When Li substituting for Zr in ferroelectric orthorhombic zirconia is calculated with HSE, the Li dopant offset from the lattice site at q = +2 is 0.62 Å and the Li dopant offset from the lattice site at q = +1 is 0.38 Å.